Computed values

An O atom (neighbours Ga at 1.90 Å (which has 4 O), Zn at 1.99 Å (4 O), Zn at 2.00 Å (4 O), Zn at 2.04 Å (3 O); 3.24 Å from the defect) at an O vacancy holding one H (charge 0; as H on metal; the missing O was bonded to 1 Ga and 2 Zn; nearest metals Ga at 1.6 Å, Zn at 1.7 Å, Zn at 2.3 Å, Ga at 3.2 Å and Ga at 3.4 Å) in amorphous Ga-Zn mixed oxide with a molar Ga-to-Zn ratio of 1:1 was studied in LAK on r²SCAN geometries (remark: not checked against measurements; a learned potential made the glass; this form is never the stable one in HSE06), where its isotropic ¹⁷O hyperfine constant a_iso equals -30.3 MHz, its principal ¹⁷O HFCC (smallest in magnitude) equals -22.2 MHz, its principal ¹⁷O HFCC (middle in magnitude) equals -22.4 MHz and its principal ¹⁷O hyperfine coupling constant of largest magnitude equals -46.4 MHz.
an O vacancy with 2 La in place of 2 Hf beside it near the interface of amorphous HfO2 on amorphous In3GaZn2O8 (0.1 Å into the amorphous HfO2 from interface 1) was studied in DFT (r2SCAN) (remark: one site in one model; a metastable level in HSE06; the same calculation in HSE06 missed its lab check), where its Et − Ev (+2/+1), a-In3GaZn2O8 equals 0.25 eV.
Within RPBE, Ti(0001) under 1.5% of biaxial compression is found to have an electron work function of 4.1 eV.
an unsupported 6-cation-layer slab model of the rutile (P42/mnm) SnO2 (101) surface (biaxially strained by +2%, no adsorbates) was studied in one-shot HSE06 on r²SCAN+rVV10 orbitals and geometries (remark: not checked against measurements; the k-mesh can miss a band edge), where its ionization energy averaged over both surfaces equals 8.29 eV.
Within RPBE on PBEsol geometries, substitutional Mo on the Ir site at the 1/2⟨110⟩ edge dislocation in iridium (Fm-3m) (b = 1/2⟨110⟩, ξ ∥ ⟨112⟩, (111) glide plane, defect repeated periodically every 9.4 Å along the line) (remark: the same calculation in r2SCAN missed its lab check in other metals) is found to have a binding energy to the dislocation (positive = attractive) of 0.36 eV.
the breaking of the boron–oxygen bond of B(OH)2–OSi(OH)3, a molecular model of borosilicate glass, by HF together with the H3O⁺ ion in water (associative mechanism, 3 additional explicit waters, preformed etchant complex at 1 mol/L) was studied in ωB97M-V/SMD//B3LYP-D4 (remark: this method missed its lab check), where its electronic energy of the post-reactive complex measured from the reactants at infinite separation equals -52.6 kJ mol⁻¹.
Within r²SCAN+rVV10, wurtzite AlN with Ca on 16.7% of the cation sites and Ge on 16.7% of the cation sites (stress-free, one quasi-random Al32Ca8Ge8N48 cell, single domain) is found to have a frozen-ion piezoelectric stress coefficient e33 of -0.50 C/m2, an e33^int of 1.65 C/m2 and a C33 at fixed internal atomic coordinates of 409 GPa.
Within r²SCAN + Landauer transport, Mn at the Σ11 (113)[1-10] symmetric tilt grain boundary in fcc Rh (substituting for Rh, 1.19 solute atoms per nm²) (remark: this method missed its lab check on pure metals' clean boundaries; what a magnetic solute adds depends strongly on the functional; may not be converged) is found to have a solute-induced increase in specific grain boundary resistance of 0.037 fΩ m², a Sharvin-corrected specific resistance of 0.231 fΩ m², a mean electron reflection probability of 35.3 % and an area-normalized Landauer conductance of 1.528 ×10¹⁵ S/m².
Within r²SCAN+rVV10, MoOF4 adsorbed on a full inhibitor layer of acetic acid (bound by AcOH + OH* → C2H3O2* + H2O; 3.4 per nm²) on amorphous SiO2 with 4.1 OH per nm² (1.45 nm² cell) (remark: one patch of a glass that a learned potential made; the slab has a lower form) is found to have a nearest-neighbor distance from the molecule's Mo to inhibitor O of 2.29 Å, a vertical position of the precursor's Mo atom relative to the topmost non-hydrogen atom of the unperturbed layer, positive above of -0.3 Å and a sum of the Bader net atomic charges over the adsorbed molecule of -0.10 e.
Within r²SCAN+rVV10//rev-vdW-DF2, the reaction Sc(CH3CH(CH2)CH3)Cl2* + H* → ScCl2* + CH3CH(CH3)CH3* on Al/Sc-terminated Al3Sc(111) (remark: this method puts whole depositions too far uphill) is found to have a reaction energy with each species adsorbed separately of 0.04 eV.
Within DFT (PBEsol), wurtzite GaN with Gd on 33.3% of the cation sites ((0001) film at +1% biaxial strain, one quasi-random Ga32Gd16N48 cell) (remark: not checked against measurements) is found to have a longitudinal sound velocity v33^D of 5.70 km s⁻¹.
the reaction Ru(CH2CHCHCH2)(PhEt)(g) → Ru(s) + 8 C(s) + 4 CH4(g) (PhEt: ethylbenzene) was studied in optB88-vdW//rev-vdW-DF2 (remark: this method missed its lab check, putting depositions too far uphill), where its reaction energy (electronic) equals -5.32 eV, its ΔG at 200 °C with each gas at 1 bar equals -7.23 eV, its ΔG at 300 °C with each gas at 1 bar equals -7.58 eV and its ΔG at 400 °C with each gas at 1 bar equals -7.91 eV.
Within r²SCAN + harmonic transition-state theory, P diffusing interstitially in molybdenum (Im-3m) (PH3 and H2 partial pressures of 1 bar each, dilute-solution approximation, compound formation neglected) (remark: not checked against measurements; the barrier differs much at the rougher settings that chose the path) is found to have a log10 permeability in atoms/(m·s) at 100 °C of -34.1, a log10 permeability in atoms/(m·s) at 400 °C of -9.0 and a log10 permeability in atoms/(m·s) at 800 °C of 2.8.
Within RPBE on rescaled r²SCAN geometries, a free-standing (110) slab, 2.96 nm thick, of aluminum (Fm-3m) (thickness 21 ML, temperature 300 K, current direction [1-10]) (remark: not checked against measurements) is found to have a Sharvin conductance per unit width of 49.6 G₀/nm, an area-specific ballistic conductance G_bal/A of 1.27 ×10¹⁵ S/m², a conductance per unit cross section relative to bulk in the ballistic limit of 0.883 and a conductivity relative to bulk at the same constant relaxation time of 0.767.
Within r²SCAN with HSE06 band edges, S on Si's site in diamond cubic Si (Fd-3m) (remark: a further charge may be stable) is found to have a highest stable charge state of 2 e and a lowest charge state that is stable of 0.00 e.
Within HSE06 + Boltzmann transport with a constant mean free path, SrPtIn4 (Cmcm) (relaxed using the r2SCAN functional, a the shortest axis and b the longest) (remark: the same calculation in r2SCAN missed its lab check; a component's sign depends on the scattering that is assumed) is found to have an ordinary RH at 295 K (H ∥ a, low-field limit, negative if electron-like) of -0.819 ×10⁻¹⁰ m³/C, an ordinary Hall coefficient R0 at 295 K in a weak field parallel to b (negative for electron-like carriers) of 0.743 ×10⁻¹⁰ m³/C, a low-field ordinary RH (295 K, H ∥ c) of 2.89 ×10⁻¹⁰ m³/C and a direction-averaged ordinary low-field Hall coefficient RH at 295 K (negative for electrons) of 0.939 ×10⁻¹⁰ m³/C.
F on O's site in amorphous In-Ga oxide (In:Ga = 3:1) (at an O site originally bonded to In at 2.15 Å, In at 2.16 Å, In at 2.17 Å, In at 2.21 Å, Fermi level at the conduction band minimum, against ½F2 and ½O2) was studied in HISS (remark: a learned potential made the glass; not checked against measurements; one site in one model; in a larger cell the conduction band may take its electrons), where its defect formation energy, q = -1 equals 0.75 eV.
A Zn atom (bonded to 4 O at 1.88 to 2.04 Å) in amorphous indium gallium zinc oxide with an atomic ratio of In:Ga:Zn = 1:1:4 (sample 2, generated by quenching, no defect introduced) was studied in r²SCAN with semicore states (remark: such values missed their lab check; a learned potential made the glass), where its ⁶⁷Zn C_Q equals 32.7 MHz.
Within HSE06 (partly with r²SCAN force constants) + T-matrix and Boltzmann transport, an Ag atom occupying a C lattice site (AgC) in 3C-silicon carbide (F-43m) (q = +3, defect density 1×10²⁰ cm⁻³, RTA at 300 K, without phonon-carrier scattering) (remark: the same calculation in r2SCAN missed its lab check on dopants that give free carriers; the defect's scattering is probably a little low; from a small supercell, whose images affect the defect strongly) is found to have a phonon frequency at 50% cumulative lattice thermal conductivity of 5.3 THz and a phonon mean free path Λ corresponding to a normalized cumulative thermal conductivity of 50% of 200 nm.
cyclo[C(CH3)(SiCl3)CHCHCHCH]* on Si-terminated PtSi(011) (lattice axes b < a < c) was studied in rev-vdW-DF2 (remark: this method missed its lab check), where its adsorption energy E_ads (negative = bound) equals -1.82 eV and its E_form using CH4, SiH4, HCl and H2 gases as references equals 2.20 eV.
CO on amorphous Si2N2O with NH2, OH and NH surface densities of 1.7, 3.4 and 3.4 nm⁻² (coverage 0.85 per nm², reacted: CH2NO (with NH2 from the surface, on Si)) was studied in HSE06-D3//r²SCAN+rVV10 (remark: not checked against measurements; one small patch, and a learned potential made the glass; the surface is metastable, as it has a lower form; other products may be lower), where its reaction energy for chemisorption from the gas, with reaction at the surface (negative = exothermic) equals -0.43 eV.
Within r²SCAN + Landauer transport, NiAl (CsCl structure) Σ3 (112)[1-10] STGB containing interstitial O (1.24 solutes per nm² of boundary) (remark: this method missed its lab check on pure metals' clean boundaries) is found to have a solute-induced increase in specific grain boundary resistance of 0.128 fΩ m², a Sharvin-corrected specific resistance of 0.419 fΩ m², a mean electron reflection probability of 30.5 % and an area-normalized Landauer conductance of 0.7279 ×10¹⁵ S/m².
A vacancy of O next to interstitial H in monoclinic HfO2 (P21/c) (in its lowest form at each charge) was studied in DD-r²SCAN (remark: not checked against measurements), where its relaxation volume in charge state -1 with the Fermi level at the valence band maximum equals 2.0 Å^3, its charge-state -1 relaxation volume, Fermi level pinned to the conduction band edge equals 0.8 Å^3, its formation energy shift per percent of tensile biaxial (001) strain, q = -1, at EF = EV equals -55 meV/% and its dE_f/dε (uniaxial stress ∥ [100], tensile ε > 0, q = -1, EF = E_VBM) equals -82 meV/%.
The reaction Ca* + SiCl4(g) → [1 Si in Ca's place, with 2 Cl adsorbed]* + CaCl2(g) at a top Ca atom (originally bonded to 5 O) on pristine CaO(100) surface (in-plane supercell area: 1.37 nm2) was studied in HSE06-D3(BJ)//r²SCAN+rVV10 (remark: not checked against measurements), where its reaction energy for the conversion step equals -3.01 eV.